Calculated properties

We ran PBE on a 2D slab of BiSbTe<sub>3</sub> and found that its ΔE<sub>mix</sub> vs. isostructural 2D Sb<sub>2</sub>Te<sub>3</sub> and 2D Bi<sub>2</sub>Te<sub>3</sub> is 2.454 meV atom⁻¹.